Computed values

Calculations on the HCOOH* → HCO* + OH* elementary step on molybdenum (110) with 2.3 acac ligands per square nanometre (1.75 nm² cell, acac: acetylacetonate) with optB88-vdW//rev-vdW-DF2 (remark: the same calculation in rev-vdW-DF2 missed its lab check on clean surfaces' barriers; the layer rearranges into a higher form than its reference, and a lower one may exist; the layer rearranges into a lower form than its reference; the layer has a lower arrangement that the search missed) yield a reverse activation barrier from the separately adsorbed products of 2.06 eV.